Formula	Case	Method	Remark	Contact hyperfine parameter for O-17 [MHz]	Smallest-magnitude ¹⁷O A-tensor principal component [MHz]	¹⁷O hyperfine tensor eigenvalue of second-largest magnitude [MHz]	¹⁷O HFC tensor principal value of greatest magnitude [MHz]
amorphous indium gallium zinc oxide with an atomic ratio of In:Ga:Zn = 1:3:2	O atom (neighbours Ga at 1.84 Å (which has 4 O), Ga at 1.87 Å (3 O), Zn at 2.00 Å (4 O); 2.95 Å from the defect) at an O vacancy (charge +1; the missing O was bonded to 2 Ga and 2 Zn; nearest metals Zn at 1.4 Å, Ga at 1.8 Å, Zn at 2.3 Å, Ga at 2.3 Å and Ga at 3.4 Å)	HSE06 on r2SCAN geometries	not checked against measurements; a learned potential made the glass; this form is never the stable one in HSE06	-46.3	-35.7	-36.1	-67.2
amorphous indium gallium zinc oxide with an atomic ratio of In:Ga:Zn = 3:2:1	O atom (neighbours Zn at 2.03 Å (which has 5 O), In at 2.13 Å (5 O), In at 2.17 Å (5 O), In at 2.19 Å (4 O); 2.76 Å from the defect) at an O vacancy (charge +1; the missing O was bonded to 3 In and 1 Ga; nearest metals In at 1.9 Å, In at 2.3 Å, In at 2.5 Å, Ga at 2.8 Å and In at 3.8 Å)	LAK on r2SCAN geometries	not checked against measurements; a learned potential made the glass; it may ionize in a larger cell; this form is never the stable one in HSE06	-108	-95.0	-96.0	-133
amorphous InGaZnO$_{4}$ quenched at 3 K/ps	O atom (neighbours Zn at 1.94 Å (which has 4 O), Zn at 2.05 Å (4 O), In at 2.19 Å (6 O), Zn at 2.22 Å (5 O); 2.35 Å from the defect) at interstitial H (charge 0; as H on metal; nearest metals Zn at 1.8 Å, Zn at 2.1 Å, In at 2.6 Å, Zn at 2.8 Å and In at 3.1 Å)	LAK on r2SCAN geometries	a learned potential made the glass; the structure isn't a minimum in HSE06; this form is never the stable one in HSE06	-24.7	-6.2	-6.5	-61.3
a-Ga$_{2}$O$_{3}$	O atom (neighbours Ga at 1.86 Å (which has 4 O), Ga at 1.86 Å (3 O), Ga at 1.90 Å (4 O); 3.14 Å from the defect) at an O vacancy holding one H (charge 0; as H on metal; the missing O was bonded to 3 Ga; nearest metals Ga at 1.6 Å, Ga at 1.8 Å, Ga at 2.0 Å, Ga at 3.2 Å and Ga at 3.4 Å)	HSE06 on r2SCAN geometries	not checked against measurements; a learned potential made the glass; this form is never the stable one in HSE06	-58.7	-50.5	-50.7	-74.8
non-crystalline In-Ga oxide of metal composition In:Ga = 1:5	O atom (neighbours Ga at 1.83 Å (which has 4 O), Ga at 1.88 Å (4 O), In at 2.09 Å (4 O); 2.98 Å from the defect) at an O vacancy (charge +1; the missing O was bonded to 1 In and 2 Ga; nearest metals Ga at 1.8 Å, In at 2.0 Å, Ga at 2.5 Å, Ga at 3.4 Å and Ga at 3.5 Å)	DFT (r2SCAN)	not checked against measurements; a learned potential made the glass	-74.0	-62.0	-63.0	-95.0
amorphous In-Zn oxide (In:Zn = 1:3)	O atom (neighbours Zn at 1.93 Å (which has 3 O), Zn at 2.02 Å (4 O), Zn at 2.05 Å (4 O), In at 2.09 Å (5 O); 2.41 Å from the defect) at interstitial H (charge 0; as H on metal; nearest metals Zn at 1.7 Å, Zn at 1.8 Å, Zn at 2.5 Å, Zn at 2.8 Å and Zn at 2.8 Å)	HSE06 on r2SCAN geometries	a learned potential made the glass; the structure isn't a minimum in HSE06; this form is never the stable one in HSE06	-18.9	-4.9	-5.0	-46.9
non-crystalline In-Zn oxide of metal composition In:Zn = 1:1	O atom (neighbours In at 2.11 Å (which has 4 O), In at 2.17 Å (5 O), In at 2.21 Å (6 O), In at 2.53 Å (4 O); 3.21 Å from the defect) at an O vacancy (charge +1; the missing O was bonded to 3 In and 1 Zn; nearest metals In at 2.1 Å, In at 2.5 Å, Zn at 2.6 Å, In at 2.9 Å and Zn at 3.4 Å)	HSE06 on r2SCAN geometries	not checked against measurements; a learned potential made the glass; it may ionize in a larger cell; this form is never the stable one in HSE06	-110	-97.0	-98.0	-133
amorphous In-Ga-Zn oxide (In:Ga:Zn = 2:1:1)	O atom (neighbours Zn at 1.92 Å (which has 4 O), Zn at 1.95 Å (4 O), In at 2.20 Å (5 O), In at 2.28 Å (5 O); 2.63 Å from the defect) at an O vacancy holding two H (charge +1; as two H on metals; the missing O was bonded to 1 In, 1 Ga and 2 Zn; nearest metals In at 1.8 Å, Zn at 2.2 Å, Zn at 2.2 Å, Ga at 2.3 Å and Zn at 3.5 Å)	DFT (r2SCAN)	a learned potential made the glass; the structure isn't a minimum in HSE06; this form is never the stable one in HSE06	-16.1	-3.1	-3.3	-41.9
non-crystalline Ga-Zn oxide of metal composition Ga:Zn = 1:1	O atom (neighbours Ga at 1.82 Å (which has 4 O), Ga at 1.89 Å (3 O), Ga at 1.93 Å (5 O); 2.98 Å from the defect) at an O vacancy holding one H (charge 0; as H on metal; the missing O was bonded to 2 Ga and 2 Zn; nearest metals Ga at 1.6 Å, Ga at 1.7 Å, Zn at 2.1 Å, Zn at 2.4 Å and Zn at 2.9 Å)	DFT (r2SCAN)	not checked against measurements; a learned potential made the glass; this form is never the stable one in HSE06	-30.1	-22.2	-22.3	-45.8
amorphous indium gallium zinc oxide with an atomic ratio of In:Ga:Zn = 1:1:2	O atom (neighbours Ga at 1.85 Å (which has 4 O), Ga at 1.86 Å (5 O), Zn at 2.05 Å (4 O); H at 2.14 Å; 2.14 Å from the defect) at interstitial H (charge 0; as H on metal; nearest metals Zn at 1.8 Å, Ga at 2.7 Å, Zn at 2.9 Å, In at 2.9 Å and In at 3.2 Å)	LAK on r2SCAN geometries	a learned potential made the glass; the structure isn't a minimum in HSE06; this form is never the stable one in HSE06	-53.8	-39.2	-39.2	-82.9
amorphous Ga-Zn oxide (Ga:Zn = 1:5)	O atom (neighbours Zn at 1.93 Å (which has 3 O), Zn at 1.95 Å (4 O), Zn at 2.00 Å (4 O), Zn at 2.14 Å (5 O); 3.65 Å from the defect) at an O vacancy (charge +1; the missing O was bonded to 5 Zn; nearest metals Zn at 2.2 Å, Zn at 2.2 Å, Zn at 2.3 Å, Zn at 2.4 Å and Zn at 2.7 Å)	DFT (r2SCAN)	not checked against measurements; a learned potential made the glass; it may ionize in a larger cell; this form is never the stable one in HSE06	-37.7	-29.2	-29.4	-54.6
amorphous In-Ga-Zn oxide (In:Ga:Zn = 5:1:6)	O atom (neighbours Zn at 2.05 Å (which has 4 O), In at 2.09 Å (5 O), In at 2.19 Å (4 O); 2.15 Å from the defect) at an O vacancy (charge +1; the missing O was bonded to 4 In; nearest metals In at 1.7 Å, In at 2.2 Å, In at 2.3 Å, In at 2.4 Å and Zn at 3.7 Å)	LAK on r2SCAN geometries	not checked against measurements; a learned potential made the glass; it may ionize in a larger cell; this form is never the stable one in HSE06	-86.0	-76.0	-76.0	-106
amorphous Ga-Zn oxide (Ga:Zn = 5:1)	O atom (neighbours Ga at 1.86 Å (which has 5 O), Zn at 1.89 Å (3 O), Zn at 1.99 Å (4 O), Zn at 2.40 Å (4 O); 2.38 Å from the defect) at an O vacancy holding two H (charge +1; as two H on metals; the missing O was bonded to 2 Ga and 2 Zn; nearest metals Ga at 2.0 Å, Zn at 2.0 Å, Zn at 2.3 Å, Ga at 2.4 Å and Ga at 3.3 Å)	LAK on r2SCAN geometries	a learned potential made the glass; this form is never the stable one in HSE06	-43.0	-10.0	-11.0	-107
amorphous indium gallium zinc oxide with an atomic ratio of In:Ga:Zn = 1:1:4	O atom (neighbours Ga at 1.84 Å (which has 4 O), Zn at 1.93 Å (4 O), In at 2.14 Å (5 O); H at 2.13 Å; 2.13 Å from the defect) at an O vacancy holding two H (charge +1; as two H on metals; the missing O was bonded to 2 In and 2 Zn; nearest metals Zn at 2.0 Å, In at 2.0 Å, Zn at 2.2 Å, In at 2.9 Å and Ga at 3.0 Å)	LAK on r2SCAN geometries	a learned potential made the glass; the structure isn't a minimum in HSE06; this form is never the stable one in HSE06	-44.3	-22.8	-23.3	-86.9
amorphous In-Ga-Zn oxide (In:Ga:Zn = 1:3:6)	O atom (neighbours Ga at 1.88 Å (which has 4 O), Zn at 2.00 Å (3 O), Zn at 2.05 Å (4 O), Zn at 2.38 Å (5 O); 2.46 Å from the defect) at an O vacancy (charge +1; the missing O was bonded to 1 Ga and 3 Zn; nearest metals Zn at 1.7 Å, Zn at 1.9 Å, Zn at 2.2 Å, Zn at 2.9 Å and Ga at 2.9 Å)	DFT (r2SCAN)	not checked against measurements; a learned potential made the glass; this form is never the stable one in HSE06	-33.2	-27.4	-27.5	-44.8
non-crystalline In-Ga oxide of metal composition In:Ga = 1:2	O atom (neighbours Ga at 1.84 Å (which has 3 O), Ga at 1.89 Å (5 O), Ga at 1.90 Å (4 O); 2.74 Å from the defect) at an O vacancy (charge +1; the missing O was bonded to 2 In and 2 Ga; nearest metals Ga at 1.8 Å, In at 2.1 Å, In at 2.2 Å, Ga at 2.5 Å and Ga at 3.8 Å)	DFT (r2SCAN)	not checked against measurements; a learned potential made the glass; this form is never the stable one in HSE06	-58.3	-47.1	-47.5	-80.3
amorphous indium gallium zinc oxide with an atomic ratio of In:Ga:Zn = 1:2:1	O atom (neighbours Ga at 1.85 Å (which has 4 O), In at 2.12 Å (6 O), In at 2.13 Å (3 O); 3.08 Å from the defect) at an O vacancy (charge +1; the missing O was bonded to 1 In and 2 Ga; nearest metals In at 1.7 Å, Ga at 2.0 Å, Ga at 2.0 Å, Ga at 3.6 Å and Ga at 3.8 Å)	HSE06 on r2SCAN geometries	not checked against measurements; a learned potential made the glass; this form is never the stable one in HSE06	-33.4	-22.5	-22.8	-54.8
amorphous indium gallium zinc oxide with an atomic ratio of In:Ga:Zn = 1:4:1	O atom (neighbours Ga at 1.84 Å (which has 4 O), Ga at 1.86 Å (4 O), Zn at 2.08 Å (5 O); 2.91 Å from the defect) at an O vacancy (charge +1; the missing O was bonded to 3 Ga and 1 Zn; nearest metals Ga at 1.7 Å, Ga at 2.0 Å, Ga at 2.4 Å, Zn at 2.6 Å and Ga at 3.6 Å)	LAK on r2SCAN geometries	not checked against measurements; a learned potential made the glass; this form is never the stable one in HSE06	-30.7	-20.2	-20.8	-51.1
amorphous indium gallium zinc oxide with an atomic ratio of In:Ga:Zn = 2:1:2	O atom (neighbours Zn at 1.98 Å (which has 4 O), In at 2.12 Å (6 O), In at 2.14 Å (3 O); 3.44 Å from the defect) at an O vacancy holding one H (charge 0; as H on metal; the missing O was bonded to 2 In and 1 Ga; nearest metals Ga at 1.6 Å, In at 1.8 Å, In at 3.2 Å, Ga at 3.2 Å and Zn at 3.5 Å)	HSE06 on r2SCAN geometries	not checked against measurements; a learned potential made the glass; this form is never the stable one in HSE06	-39.0	-23.1	-23.6	-70.3
non-crystalline In-Ga oxide of metal composition In:Ga = 1:1	O atom (neighbours Ga at 1.86 Å (which has 4 O), In at 2.15 Å (5 O), In at 2.18 Å (4 O); 3.04 Å from the defect) at an O vacancy (charge +1; the missing O was bonded to 2 In and 1 Ga; nearest metals Ga at 1.7 Å, In at 1.9 Å, In at 2.7 Å, Ga at 3.1 Å and Ga at 3.2 Å)	HSE06 on r2SCAN geometries	not checked against measurements; a learned potential made the glass; this form is never the stable one in HSE06	-68.0	-51.0	-51.0	-102
amorphous indium gallium zinc oxide with an atomic ratio of In:Ga:Zn = 2:3:1	O atom (neighbours Zn at 2.00 Å (which has 4 O), In at 2.19 Å (6 O), In at 2.23 Å (4 O), In at 2.25 Å (6 O); 3.45 Å from the defect) at an O vacancy (charge +1; the missing O was bonded to 1 In, 1 Ga and 1 Zn; nearest metals In at 1.9 Å, Zn at 2.3 Å, Ga at 2.6 Å, In at 3.0 Å and In at 3.2 Å)	DFT (r2SCAN)	not checked against measurements; a learned potential made the glass; this form is never the stable one in HSE06	-53.3	-45.4	-45.5	-69.2
amorphous indium gallium zinc oxide with an atomic ratio of In:Ga:Zn = 2:1:3	O atom (neighbours Zn at 1.94 Å (which has 4 O), Zn at 1.98 Å (4 O), Zn at 1.98 Å (4 O), Zn at 2.07 Å (4 O); 2.52 Å from the defect) at interstitial H (charge 0; as H on metal; nearest metals Zn at 1.7 Å, Zn at 1.8 Å, Zn at 2.1 Å, Zn at 3.5 Å and Ga at 3.5 Å)	DFT (r2SCAN)	a learned potential made the glass; the structure isn't a minimum in HSE06; this form is never the stable one in HSE06	-15.8	6.6	6.9	-61.0
non-crystalline In-Zn oxide of metal composition In:Zn = 1:2	O atom (neighbours Zn at 1.90 Å (which has 4 O), In at 2.06 Å (5 O), In at 2.10 Å (5 O); H at 2.24 Å; 2.24 Å from the defect) at interstitial H (charge 0; as H on metal; nearest metals Zn at 2.2 Å, In at 2.5 Å, In at 2.6 Å, In at 2.9 Å and Zn at 3.0 Å)	DFT (r2SCAN)	a learned potential made the glass; the structure isn't a minimum in HSE06; this form is never the stable one in HSE06	-58.3	-43.6	-44.5	-86.7
non-crystalline In-Zn oxide of metal composition In:Zn = 5:1	O atom (neighbours Zn at 1.93 Å (which has 4 O), In at 2.08 Å (5 O), In at 2.30 Å (6 O); 2.66 Å from the defect) at an O vacancy (charge +1; the missing O was bonded to 3 In; nearest metals In at 2.0 Å, In at 2.0 Å, In at 2.3 Å, Zn at 3.4 Å and Zn at 3.5 Å)	DFT (r2SCAN)	not checked against measurements; a learned potential made the glass; it may ionize in a larger cell; this form is never the stable one in HSE06	-49.6	-39.0	-39.6	-70.2
amorphous In-Ga-Zn oxide (In:Ga:Zn = 4:1:1)	O atom (neighbours In at 2.19 Å (which has 6 O), In at 2.25 Å (6 O), In at 2.32 Å (5 O), In at 2.35 Å (5 O); 2.6 Å from the defect) at an O vacancy (charge +1; the missing O was bonded to 3 In; nearest metals In at 1.8 Å, In at 2.3 Å, In at 2.7 Å, In at 3.8 Å and In at 3.9 Å)	HSE06 on r2SCAN geometries	not checked against measurements; a learned potential made the glass; it may ionize in a larger cell; this form is never the stable one in HSE06	-103	-90.0	-91.0	-129